DFT results

LiTiN3 (C2/m) by r²SCAN => density 3.34 g/cm³, cohesive energy 5.13 eV/atom
ordered In₁.₅Al₀.₅Se₃ (Pm) by r2SCAN+rVV10 => volume 26.5 Å³/atom
NaAlBr4 (I41/a) by r2SCAN+rVV10 => formation energy -1.44 eV/atom
KCuBeSiSe4 (Ama2) by r2SCAN+rVV10 => electron effective mass 0.88 m_e
Re₂SrO₈ (P3̄) by r²SCAN => density 4.58 g/cm³, energy above competing phases 9 meV/atom, cohesive energy 5.78 eV/atom [experiment: Re2SrO8 (phase not stated): density 4.95 g/cm³]
TiSnSb (Fddd) by r²SCAN => formation energy -0.33 eV/atom
NaReO3 (Pm-3m) by GGA-PBEsol => lowest plasma frequency of any direction 6.15 eV, highest plasma frequency of any direction 6.15 eV, root-mean-square Fermi velocity 7.41 10⁵ m/s, resistivity times mean free path 9.6 10⁻¹⁶ Ω m², resistivity times mean free path, along the best axis 9.6 10⁻¹⁶ Ω m², resistivity times mean free path, along the worst axis 9.6 10⁻¹⁶ Ω m²
Th₂GeN₂Te₂ (R3̄m) by HSE => calculated band gap 1.46 eV
Sr2Cu2HfS5 (C2/m) by r²SCAN => magnetic moment 0.00 μB/atom
Ga₂NbZr₂Sc (P3̄m1) by r²SCAN => volume 19.2 Å³/atom
ordered Ti₂Ga₀.₅Al₀.₅N (P6̄m2) by isotropic Eliashberg theory in r2SCAN => superconducting temperature by isotropic Eliashberg theory in r2SCAN 0.0 K
NaPO3 (P21) by r2SCAN+rVV10 => formation energy -2.39 eV/atom [experiment: NaPO3 (phase not stated): formation enthalpy -288.6 kcal/mol (298 K)]